Computed values

1. KS3I [R3m]: DFT (LDA) (remark: doubtful: it includes the strain energy of another functional's geometry) formation energy -0.1 eV per atom
2. layered LiMoO₂ [R3̄m]: DFT-PBEsol formation energy -2.0 eV per atom
3. HfZrI₈ [P2]: DFT (LDA) formation energy -1.5 eV per atom
4. Ti₄S₄SeTe₃ [Pm]: PET-MAD-S 1.6 (machine-learned potential) (remark: doubtful: it includes the strain energy of another functional's geometry) formation energy -1.1 eV per atom
5. InGaPBi [Pmm2]: revTPSS (remark: doubtful: it includes the strain energy of another functional's geometry) formation energy 0.0 eV per atom
6. TaNbCN [Amm2], started as Amm2: PET-OMAD-S (machine-learned potential) formation energy -0.9 eV per atom
7. TaPtTe₄ [P2/m]: PBE+D3(BJ) formation energy -0.2 eV per atom
8. CrTi₆C₄Ge [P6̄m2]: PET-OMat-S (machine-learned potential) formation energy -0.7 eV per atom
9. HfZr₂SiO₈ [P2/m]: SevenNet-l3i5 (machine-learned potential) formation energy -3.1 eV per atom
10. Sr₂Pb₂As₃Cl₃ [Cm]: optB88-vdW (remark: doubtful: it includes the strain energy of another functional's geometry) formation energy -1.2 eV per atom
11. WSSe [R3m]: r²SCAN+rVV10 (remark: doubtful: it includes the strain energy of another functional's geometry) formation energy -0.8 eV per atom
12. Cu₂SSe [P3m1]: DFT-PBEsol formation energy -0.2 eV per atom